Task: estimate the DFT-r2SCAN result for GdGa6 (space group P4/nbm).
Answer: formation energy -0.34 eV per atom